Simulation summary

Calculations on CuYP₂Se₆ monolayer, CuInP₂S₆ structure type (polar-start relaxation, P pointing up) with r2SCAN (remark: not checked against measurements; another form is lower than the polar one) yield a unit-cell parameter of 6.540 angstrom, a thickness measured from the bottom atomic plane to the top atomic plane of 3.55 angstrom, a 2D sheet polarization normal to the plane (positive toward the top) of 3.67 pC/m and an electrostatic potential step ΔV (upper minus lower vacuum) of 0.415 V.
With rev-vdW-DF2, we obtain for a bilayer of GaSe-type GaInS2 (S-Ga-In-S from the bottom) on PtSe2 sliding from AbC AbbA to AbC BccB stacking (sites lettered from the bottom, anions in capitals, strained to a common lattice) (remark: not checked against measurements) a unit-cell parameter of 3.723 angstrom, a change in the electrostatic potential step (top vacuum minus bottom vacuum) of -85.5 mV and a switchable 2D polarization (half the absolute change in out-of-plane dipole moment per unit area) of 0.379 pC/m.
Calculations on an O vacancy with added F near the interface of amorphous Al2O3 on β-Ga2O3(-201) (6.0 Å into the β-Ga2O3 from interface 1) with r2SCAN (remark: one site in one model; not checked against measurements) yield a binding energy (positive if bound) relative to interstitial F 4.5 Å into the β-Ga2O3 (Fermi level at the VBM of β-Ga2O3) of 4.41 eV, a binding energy (positive if bound) relative to interstitial F 4.5 Å into the β-Ga2O3 (Fermi level at mid-gap of β-Ga2O3) of 4.41 eV and a binding energy (positive if bound) relative to interstitial F 4.5 Å into the β-Ga2O3 (Fermi level at the CBM of β-Ga2O3) of 2.94 eV.
With r2SCAN, we obtain for Fe migration by the interstitial mechanism in ZrSiO4 [I41/amd] (path: the lowest for long-range travel along one line, charge +3) (remark: the supercell may bias an open shell's anisotropy; not checked against measurements) a diffusion barrier at -1.5% volume change under isotropic (hydrostatic) strain of 0.344 eV, a diffusion barrier at +1.5% volume change under isotropic (hydrostatic) strain of 0.303 eV, an activation energy for migration under -2% biaxial strain in the (001) plane of 0.421 eV, an activation energy for migration under +2% biaxial strain in the (001) plane of 0.231 eV, a diffusion barrier for the most favourable orientation under uniaxial [100] loading, strain -1% of 0.397 eV and a diffusion barrier for the most favourable orientation under uniaxial [100] loading, strain +1% of 0.352 eV.